Simulation summary

At the r²SCAN level, an O atom (bonded to 3 Ga and 1 Zn; to 2 Ga and 1 Zn without the defect; 2.62 Å from the defect) at interstitial H (charge -1; as H on metal; nearest metals Ga at 1.6 Å, Zn at 2.2 Å, Ga at 2.5 Å, Zn at 2.9 Å and Zn at 3.0 Å) in Ga-Zn-O in the amorphous phase (Ga:Zn at. ratio 1:1) (remark: not checked against measurements; a learned potential made the glass; usually not the lowest form at this charge; without the cell's charged background, about 0.2 eV higher per unit of positive charge; with the core hole its sign may differ) shows an initial-state ΔBE(O 1s) vs. the O mean in the defect-free film of 0.43 eV and an initial-state ΔBE(O 1s) vs. the same atom without the defect of 0.28 eV.

At the LDA on r²SCAN+rVV10 geometries level, a short-circuited W(110)/HfO<sub>2</sub>(001)/W(110) capacitor with a polar Pca2_1 film (8 cation planes thick, bcc W strained to fit the film, abrupt single-domain model, polarization counted from cubic fluorite, with 1 O removed for each outermost cation at its top interface, polarized toward the top interface) (remark: not checked against measurements; includes any change in the interface's reconstruction) shows an energy relative to the stoichiometric interface (O<sub>2</sub> reference at 0 K, uncorrected) of 5.09 eV per O removed.

At the rev-vdW-DF2 level, the elementary step cyclo[CH(SiH)CHCHCHCH]_ads → Cp_ads + SiH_ads at the silicon-terminated Mo<sub>5</sub>Si<sub>3</sub>(110) surface shows a stretched Si-C bond length in the TS geometry (bond breaking) of 2.63 angstrom, a TS imaginary mode frequency with a frozen slab (absolute value) of 225 1/cm, a Bader charge on the adsorbate in the transition state (net) of -1.29 e and a ZPE correction to E<sub>a</sub>,fwd of -0.06 eV.

According to LAK on r²SCAN geometries, Sb-substituted CdTe (F-43m, 6.25% Sb occupancy on the Te site, 9.0×10²⁰ cm⁻³) (neutral dopants in a periodic supercell, lattice constants fixed at the undoped r2SCAN+rVV10 values, without SOC) (remark: not checked against measurements) has a valence band maximum minus Fermi energy for the pristine crystal with an equal number of holes in the rigid-band picture of 0.197 eV and a N(E<sub>F</sub>) of the undoped host with rigid bands at the same hole concentration of 7.2e+21 per eV per cm³.

At the HSE06 on r²SCAN geometries level, an O atom (bonded to 1 Ga and 2 Zn; to 1 Ga and 3 Zn without the defect; 1.85 Å from the defect) at an O vacancy (charge +2; the missing O was bonded to 2 Ga and 2 Zn; nearest metals Zn at 2.1 Å, Ga at 2.5 Å, Ga at 2.6 Å, Ga at 2.6 Å and Zn at 2.7 Å) in Ga-Zn-O in the amorphous phase (Ga:Zn at. ratio 1:2) (remark: such values missed their lab check; a learned potential made the glass) shows a NQCC C_Q for ¹⁷O of 5.15 MHz.

According to r²SCAN, a Zn atom (bonded to 4 O; 3.88 Å from the defect) at an O vacancy holding one H (charge -1; as H on metal; the missing O was bonded to 1 In, 2 Ga and 1 Zn; nearest metals Ga at 1.6 Å, Ga at 1.6 Å, Zn at 2.1 Å, In at 2.1 Å and In at 3.7 Å) in a-In–Ga–Zn–O with cation ratio In:Ga:Zn = 2:1:1 (remark: such values missed their lab check; a learned potential made the glass; it may ionize in a larger cell; metals trap two of the electrons, and in HSE06 such forms are almost never as stable as charge +1) has a ⁶⁷Zn quadrupolar coupling constant C_Q of -19.9 MHz and a η (EFG) of 0.42.

At the RPBE level, a single Mg atom adsorbed at the B step edge (triangular microfacet) of Pt(111) shows an energy at the lower step edge relative to the terrace of -0.613 eV.

At the r²SCAN ΔSCF on r²SCAN+rVV10 geometries level, a surface Pd atom (bonded to 9 Pd, and to 2 C of the adsorbate; 0.1 Å above the adsorbate-free surface's top heavy atom) beside intact adsorbed acetylacetone (enol) on Pd(111) (clean surface) (areal coverage of 0.95 per square nanometer) (remark: its lab check passed, but had no case like this) shows a Pd 3d5/2 binding energy (referenced to the Fermi level, calibrated to one measured line) of 335.78 eV, an E<sub>B</sub>(Pd 3d5/2) − E<sub>B</sub>(substrate Pd 3d5/2) of 0.69 eV, an initial-state term of ΔE<sub>B</sub>(Pd 3d5/2) relative to the substrate line of 0.35 eV and a core-hole screening contribution to the Pd 3d5/2 BE shift relative to the substrate signal of 0.34 eV.

At the PBEsol on r²SCAN geometries level, substitutional Ge on the Ti site in amorphous Ti<sub>47</sub>N<sub>33</sub>O<sub>20</sub> (mean value over the sites sampled) (remark: not checked against measurements; a learned potential made the glass; some hops don't start from their lowest state; sites were chosen for an easy hop of the host's atom) shows an E<sub>b</sub>(solute–V_Ti), neighbouring pair, positive for attraction of 0.18 eV, an activation barrier for a jump into an adjacent vacant Ti site of 0.55 eV and a vacancy-mechanism activation energy referenced to Ti self-diffusion, ΔE<sub>m</sub> − E<sub>b</sub> with E<sub>b</sub> positive for attraction of -0.72 eV.

According to r²SCAN+rVV10, the reaction Si-C + HCl → Si-Cl + H-C of one molecule with one Si-C bond in hydrogenated amorphous SiC with 42 atomic percent hydrogen (simulated as Si<sub>40</sub>C<sub>44</sub>H<sub>60</sub>) (at one 1.9 Å bond picked for a low transition state, with the attacked Si bonded to 4 C, and the leaving C to 4 Si at angles of 84°, 104° and 136° to the bond, in the product) (remark: the glass is a bond-switching model) has a Si–C distance for the scissile bond (attacked to departing atom) of 3.07 angstrom, a separation between the Si under attack and the incoming molecule's Cl of 2.18 angstrom, a distance between the attacking molecule's chlorine and the transferring hydrogen of 2.23 angstrom and a C···H distance (leaving atom to transferred atom) of 1.09 angstrom.

According to r²SCAN, a Ga atom (bonded to 4 O; 3.07 Å from the defect) (the higher in shift of 2 such) at an O vacancy (charge +2; the missing O was bonded to 1 Ga and 2 Zn; nearest metals Zn at 2.3 Å, Zn at 2.4 Å, Zn at 2.9 Å, Ga at 3.0 Å and Ga at 3.1 Å) in amorphous In-Ga-Zn oxide (In:Ga:Zn = 1:3:6) (remark: not checked against measurements; a learned potential made the glass; includes a lasting rearrangement of the glass; without the cell's charged background, about 0.2 eV higher per unit of positive charge; with the core hole its sign may differ) has an initial-state ΔBE(Ga 1s) vs. the Ga mean in the defect-free film of 0.34 eV and an initial-state ΔBE(Ga 1s) vs. the same atom without the defect of 0.12 eV.

At the ωB97M-V/SMD//B3LYP-D4 level, the first transition state in the aqueous cleavage of the W-O bond of WO2(OH)-OWO2OH (a cluster model of WO3) by two HF (3 further explicit waters, etchant at 1 mol/L, its parts already together, a path on which the metal first binds the new group; at this point: W-F forms and H transfer) shows a Wiberg bond index of the W–O bond to the leaving group of 0.70, an IAO charge on the central W atom of 2.09 e, an IAO-derived partial atomic charge on the O being displaced of -0.80 e and a W-F WBO (bond being formed) of 0.04.

According to RPBE//r²SCAN+rVV10, the etch step H(g) → H (on the site's neighbour Si), with none of the surface's bonds parted, though Si-Si is stretched to 2.9 Å (the first reaction of H• near the C-Si back bond of (*Si)2(*SiH)CH; C in place of the reacting Si atom) on Si(100)-(2×1), with one H on each dimer atom (1.18 nm² cell) (remark: not checked against measurements) has an energy of reaction (infinitely separated reactants to product) of -0.97 eV.

According to LAK on r²SCAN geometries, an H atom (neighbours Ga at 1.55 Å (which has 3 O), Ga at 1.93 Å (4 O); nearest O at 2.42 and 2.47 Å) at an O vacancy with one H 2.9 Å away (charge -1; as H on metal; the missing O was bonded to 3 Ga; the metals nearest to the vacant site are Ga at 1.3 Å, Ga at 1.6 Å, Ga at 2.6 Å, Ga at 3.5 Å and Ga at 3.5 Å) in Ga<sub>2</sub>O<sub>3</sub> in the amorphous state (remark: such values missed their lab check, which had only other elements; a learned potential made the glass; metals trap two of the electrons) has a ²H quadrupolar coupling constant (C_Q) of 0.105 MHz and a η (EFG) of 0.03.

According to harmonic transition-state theory on r²SCAN+rVV10//rev-vdW-DF2, the reaction Si3H8* → SiH3SiHSiH3* + H* on Si-terminated Mo3Si(110) precovered with 5.9 I per nm² (1.35 nm² cell) (remark: the same calculation in rev-vdW-DF2 missed its lab check on clean surfaces' barriers; an adsorbate has partly split; the layer rearranges into a higher form than its reference, and a lower one may exist) has a log₁₀(k_−1/s⁻¹), reverse step, per site with θ = 1 for each reacting adsorbate, T = 300 °C of 10.5.

At the TASK on r²SCAN geometries level, monoclinic β-Ga<sub>2</sub>O<sub>3</sub> (C2/m) with 4.17% of the Ga atoms replaced by Ta (1.6×10²¹ cm⁻³) (neutral dopant in a periodic supercell, site coordinated by 6 O, undoped r2SCAN lattice parameters, C<sub>s</sub> site symmetry, without SOC) (remark: the same calculation in HSE06 missed its lab check; dopant states pin the Fermi level, so the carrier count is an estimate) shows a band-filling shift of the absorption edge for as many electrons in the rigid bands of the dopant-free host of 1.101 eV, an optical mass for the same number of electrons added to the frozen bands of the undoped host of 0.459 m_e and an unscreened plasma energy E<sub>p</sub> for an equal density of conduction electrons in the frozen band structure of the undoped crystal of 1.88 eV.

According to PBEsol on rescaled r²SCAN geometries, carbon in an interstitial position in titanium nitride (TiN) (Fm-3m) (other low-lying configuration, C substitutes for a kicked-out N, 1 N nearest neighbours, distorted N sublattice, 0.44 Å off the nearest ideal N site) (remark: not checked against measurements) has an energy relative to r2SCAN's most stable site (C next to 1 N, host N displaced off the lattice sites), without zero-point energy of 0.27 eV.

At the ωB97X-D3(BJ) level, the transition state of the gas-phase protolysis Rh(EtCp)(CO)2 + HCl → RhCl(CO)2 + EtCpH (singlet path; EtCpH: 1-ethylcyclopentadiene) shows an unsigned imaginary frequency ν<sub>i</sub> of 1061 1/cm and a net Hirshfeld charge on the first reactant moiety of 0.40 e.

At the r²SCAN on HSE06 geometries level, an aluminum–scandium defect pair (Al<sub>Zr</sub>–Sc<sub>Hf</sub>) in ordered Hf<sub>0.5</sub>Zr<sub>0.5</sub>O<sub>2</sub> (Pc) (polar orthorhombic phase, Hf and Zr in alternate (001) planes, charge -1, spin 1/2, about C1 symmetry, nucleus: O with 2 Zr at 2.01 to 2.26 Å and 1 Hf at 2.13 Å, 2.63 Å from the atom with the most spin) (remark: this charge is never the stable one) shows a C<sub>Q</sub>(¹⁷O) of 1.64 MHz and a N↑ − N↓ in the atom's Voronoi cell of 0.074 electrons.

At the r²SCAN on HSE06 geometries level, a niobium atom occupying an aluminum lattice site in alpha-alumina (R-3c) (charge +1, spin 1/2, about C1 symmetry, nucleus: O with 3 Al at 1.86 to 2.03 Å and 1 Nb at 2.09 Å, 2.09 Å from the atom with the most spin) (remark: in a test radical the isotropic part was over 25% off the all-electron value) shows a ¹⁷O isotropic hyperfine coupling constant of -7.68 MHz and a uniaxial hyperfine constant b of the oxygen-17 nucleus (A∥ = a + 2b) of -4.48 MHz.

According to harmonic transition-state theory on r²SCAN+rVV10//rev-vdW-DF2, the surface reaction CH<sub>3</sub>CH<sub>2</sub>I_ads → C<sub>2</sub>H<sub>5</sub>_ads + I_ads on Rh(111) with 9.9 × 10¹⁴ cm⁻² of preadsorbed F (supercell area of 1.01 nm²) (remark: the same calculation in rev-vdW-DF2 missed its lab check on clean surfaces' barriers; the slab's lower magnetic state isn't used) has a log10(k<sub>1</sub>/s⁻¹), forward step, T = 200 °C of 8.7, a log10(k<sub>1</sub>/s⁻¹), forward step, T = 300 °C of 9.5, a log10(k<sub>1</sub>/s⁻¹), forward step, T = 400 °C of 10.0 and a log₁₀(k_−1/s⁻¹), reverse step, per site with θ = 1 for each reacting adsorbate, T = 300 °C of 4.4.

According to binary-encounter-Bethe (BEB) theory on Hartree-Fock orbitals with an ωB97M-V threshold, gaseous Ga(EtCp) (name: (ethylcyclopentadienyl)gallium) (remark: this method missed its lab check) has a total electron-impact ionization cross section at the peak of 19.3 Å².

According to PBEsol on HSE06 geometries, a zirconium–potassium defect pair (Zr<sub>Si</sub>–K<sub>i</sub>) in α-quartz silica (charge 0, spin 1/2, about C1 symmetry, nucleus: Zr with 4 O at 1.98 to 2.03 Å, part of the defect and with the most spin) (remark: hardly checked against measurements for such a metal; this charge is never the stable one; the orbital term is left out, and may be large; the isotropic part lacks core polarization) has an anisotropic component (A∥ − A<sub>iso</sub>)/2 of the ⁹¹Zr hyperfine tensor of -9.05 MHz.

At the PBEsol ΔSCF on r²SCAN+rVV10 geometries level, a C atom (bonded to 3 H and N; one of 2 alike) of intact adsorbed SiH3(NMe2) on clean (010) face of orthorhombic NiSi (Pnma, shortest axis b) (areal coverage of 0.89 per square nanometer) (remark: its lab check passed, but had no case like this; the thin slab distorts; the surface is metastable, as it has a lower form) shows a C 1s binding energy (referenced to the Fermi level, calibrated to one measured line) of 285.94 eV.

At the r²SCAN level, Ar migration by the interstitial mechanism in RhSi (Pnma) (at rest Ar takes a site of Si and pushes that atom out, at the highest saddle for diffusion in three dimensions, Ar next to 3 Rh and 3 Si, host Rh/Si displaced off the lattice sites) shows a QTAIM atomic charge q(Ar) of -0.12 e and a volume of the Ar atom's Bader basin of 14.4 Å³.

According to RPBE on rescaled rev-vdW-DF2 geometries, a layer of atomic N on the Al-terminated γ-TiAl(110) surface (indices of the four-atom cell, 4.4 N atoms/nm²) (remark: the same calculation in rev-vdW-DF2 missed its lab check on pure metals) has a per-N average adsorption energy relative to gaseous NH<sub>3</sub> minus 3/2 gaseous H<sub>2</sub>, negative if exothermic of -0.45 eV.

At the rev-vdW-DF2 level, an ordered monolayer of the silanetriol C4H12O3Si (O-H* + R-Si(OH)3 → O-Si(OH)2R* + H2O, R = butyl) on hydroxylated monoclinic HfO2(-111), with 2.3 terminal OH and 2.3 bridging OH per nm² (4.58 molecules per nm², 2 per cell) (remark: not checked against measurements; the silanes aren't cross-linked) shows a grafting energy per molecule from the vapour onto the ungrafted surface (favourable when negative) of -1.37 eV and a reaction energy per unit area relative to the uncoated surface and gas-phase molecules (negative = favorable) of -6.3 eV/nm².

At the rev-vdW-DF2 level, *(CH3)2NNH2 → *CH3N(CH2)NH2 + *H on PF3*-precovered Ru(0001), 2.9 PF3* nm⁻² (cell cross-section 1.02 nm^2) (remark: this method missed its lab check on clean surfaces' barriers) shows an E<sub>a</sub> from the adsorbed reactant of 0.69 eV and a transition-state energy relative to that on the clean surface, both referenced to the gas phase of -0.19 eV.

According to r²SCAN+rVV10, a free-standing (110) film of 6 cation layers cut from rutile (P42/mnm) TiO2 (2×1 cell, bare, doped with 2 La for Ti and 1 O vacancy per 38 Å² cell, dopants in the second cation layer) (remark: not checked against measurements; the k-mesh can miss a band edge) has an ionization energy (IE) on the side nearer the dopant atoms of 7.73 eV, an ionization energy (IE) on the side opposite the dopants of 7.70 eV, a χ (dopant-side surface) of 5.30 eV, an EA (far face) of 5.28 eV and a calculated bandgap (counting any surface states) of 2.43 eV.

At the HSE06 + a hydrogenic model with r²SCAN's band mass level, potassium in an interstitial position in trigonal tellurium (remark: an unsure finite-size correction; a lower state may be missing; spin-orbit coupling matters here, and is left out; this method missed its lab check) shows a (+/0) donor level above the valence band of 0.61 eV and a (+/0) donor level below the conduction band of 0.00 eV.

According to r²SCAN+rVV10, zinc blende GaN with Zn on 6.25% of the cation sites and W on 2.08% of the cation sites (stress-free, one quasi-random Ga44Zn3WN48 cell) (remark: not checked against measurements) has a cell length a of 4.502 angstrom.

At the r²SCAN+rVV10//rev-vdW-DF2 level, the Langmuir–Hinshelwood reaction between Al(N(CH3)2)2* and RuF5* yielding Al(N(CH3)2)2F* and RuF4* on the Al/Ru-terminated RuAl(110) slab (remark: this method puts whole depositions too far uphill; the energy of spin polarization is rev-vdW-DF2's; the slab's lower magnetic state isn't used) shows a reaction energy with each species adsorbed separately of -2.17 eV.